[HSE06+D3(BJ)] HfSTe in P3m1, No. 156, atomically thin sheet, 3 layers: computed band gap = 0.37 eV
[HSE] SnGaZr4N2 in P-6m2, No. 187, Zr_i (q = 0) defect, 32-atom cell, from the pure elements (remark: doubtful: it includes the strain energy of another functional's geometry): defect formation energy = 1.87 eV
[r²SCAN] Co4Ru4Si3Ge in Pm, No. 6: mean distance from Ru to its 13 nearest neighbours = 2.656 Å
[HSE06+D3] V3NbO10 in Pm, No. 6: mean distance from V to its 5 nearest neighbours = 1.822 Å, mean distance from Nb to its 5 nearest neighbours = 1.939 Å
[HSE] fluorite protactinium(IV) oxide, (111) slab, 12.5 Å film: work function = 2.51 eV
[PET-MAD-S 1.6 (machine-learned potential)] Sn5Se5S in C2/m, No. 12, (100) slab, 6.1 Å film: surface energy = 0.59 J/m²
[GGA-PBEsol] Ag3KF6 in Cmmm, No. 65: density of states within about 0.4 eV of the Fermi level = 0.416 states/eV per atom
[HSE] SnCdSiO5 in C2/c, No. 15, Si_Sn (q = 0) defect, 48-atom cell, from the pure elements: defect formation energy = -2.33 eV
[rVV10] WReSe4 in Pmmn, sheet, 1 layer: work function = 4.48 eV
[HSE] ZrMn2Ge2 in I4/mmm, No. 139, (100) slab, 7.5 Å film (remark: doubtful: it includes the strain energy of another functional's geometry): surface energy = 1.19 J/m²
[r²SCAN] IrSbS in Pca2_1, No. 29, (010) slab, 12.0 Å film: ionization potential = 4.96 eV
[GGA-PBEsol] Ni5Mn in Cmmm, No. 65, (010) slab, 10.5 Å film: work function = 4.92 eV
[r²SCAN] RhRuTi2 in Fm-3m, No. 225, (110) slab, 8.6 Å film: surface energy = 2.09 J/m²
[r²SCAN] Ga2Zn4Y in Cmmm, No. 65, (110) slab, 11.6 Å film: work function = 4.49 eV
[r²SCAN] VCaGe3 in P6_3/mmc, No. 194, (11-20) slab, 9.2 Å film (remark: doubtful: the cells may be in different spin or electronic states, so their differences needn't come from the stated change): work function = 4.35 eV
[r²SCAN+SOC] Pt2CuZn in R-3m, (11-20) surface, 5.5 Å film: work function = 4.76 eV